The reaction H2 → H* + H* (opening one of the surface's Si-Si bonds) on Si(100)-(2×1):H with one H per dimer atom (1.18 nm² cell, gas at 10 Pa) was studied in transition-state theory on optB88-vdW//r2SCAN+rVV10 (remark: r2SCAN+rVV10 missed its lab check on barriers), where its base-10 logarithm of the per-site net rate in s⁻¹ at 150 °C, assuming no competing reactions equals -26.2, its base-10 logarithm of the per-site net rate in s⁻¹ at 250 °C, assuming no competing reactions equals -20.5, its base-10 logarithm of the per-site net rate in s⁻¹ at 350 °C, assuming no competing reactions equals -16.7 and its base-10 logarithm of the per-site net rate in s⁻¹ at 450 °C, assuming no competing reactions equals -14.0.
The reaction C5H4N* + H2O → pyridine + OH* at a full inhibitor layer of pyridine (bound by pyridine → C5H4N* + ½ H2; 4.5 per nm²) on clean (100) surface of TiN (1.78 nm² cell, gas at 10 Pa) was studied in transition-state theory on rev-vdW-DF2//r2SCAN+rVV10 (remark: r2SCAN+rVV10 missed its lab check on layers' densities and losses), where its base-10 logarithm of the per-site net rate in s⁻¹ at 150 °C, assuming no competing reactions equals 4.8, its base-10 logarithm of the per-site net rate in s⁻¹ at 250 °C, assuming no competing reactions equals 4.7, its base-10 logarithm of the per-site net rate in s⁻¹ at 350 °C, assuming no competing reactions equals 4.7 and its base-10 logarithm of the per-site net rate in s⁻¹ at 450 °C, assuming no competing reactions equals 4.5.
The reaction SiH2I2 → SiH2I* + I* at a full inhibitor layer of butanethiol (bound by BuSH → C4H9* + S* + ½ H2; 2.7 per nm²) on bare (110) face of tungsten (1.48 nm² cell, gas at 10 Pa) was studied in transition-state theory on rev-vdW-DF2//r2SCAN+rVV10 (remark: not checked against measurements; from a constrained structure, not a true saddle; other bonds change too; the inhibitors move aside, over an unknown barrier; the top may be a constrained point on the way into the layer; with estimated vibrations), where its base-10 logarithm of the per-site net rate in s⁻¹ at 250 °C, assuming no competing reactions equals -6.7, its base-10 logarithm of the per-site net rate in s⁻¹ at 400 °C, assuming no competing reactions equals -5.4 and its base-10 logarithm of the per-site net rate in s⁻¹ at 550 °C, assuming no competing reactions equals -4.5.
The reaction N-H* + Hf(NEtMe)4 → N-Hf(NEtMe)3* + HNEtMe (Hf(NEtMe)4 = tetrakis(ethylmethylamido)hafnium) on amorphous Si$_{3}$N$_{4}$ with 4.3×10¹⁴ cm⁻² NH$_{2}$ and 4.3×10¹⁴ cm⁻² NH (2.33 nm² cell, gas at 10 Pa) was studied in transition-state theory on HSE06-D3(BJ)//r2SCAN+rVV10 (remark: r2SCAN+rVV10 missed its lab check on sticking probabilities; its edge-sharing tetrahedra may be unusually reactive; one patch of a glass that a learned potential made; the slab has a lower form), where its base-10 logarithm of the per-site net rate in s⁻¹ at 150 °C, assuming no competing reactions equals 4.1, its base-10 logarithm of the per-site net rate in s⁻¹ at 250 °C, assuming no competing reactions equals 3.5, its base-10 logarithm of the per-site net rate in s⁻¹ at 350 °C, assuming no competing reactions equals 2.3 and its base-10 logarithm of the per-site net rate in s⁻¹ at 450 °C, assuming no competing reactions equals 1.3.